DFT results

Cs2MgSiS4 (space group I-42m) was studied in DFT (PBEsol), where its εs equals 8.